According to HSE06 hybrid DFT, the O_N-Hf_Al associate in AlN (charge +1, spin 1/2, about C1 symmetry, nucleus: Al with 3 N at 1.89 to 1.90 Å and 1 O at 2.02 Å, 2.97 Å from the atom with the most spin) (remark: the isotropic part lacks core polarization) has an aluminum-27 A-tensor principal value closest to zero of 70.9 MHz, an intermediate-magnitude principal value of the ²⁷Al hyperfine tensor of 71.0 MHz and a ²⁷Al principal hyperfine constant A_ii (largest in magnitude) of 113 MHz.
According to HSE06 hybrid DFT, La on Al's site next to Zr on Al's site in α-Al2O3 (R-3c) (charge -1, spin 1, about C1 symmetry, nucleus: Al with 6 O at 1.85 to 2.01 Å, 3.47 Å from the atom with the most spin) (remark: the isotropic part lacks core polarization) has an aluminum-27 A-tensor principal value closest to zero of 7.78 MHz, an intermediate-magnitude principal value of the ²⁷Al hyperfine tensor of 7.89 MHz and a ²⁷Al principal hyperfine constant A_ii (largest in magnitude) of 9.73 MHz.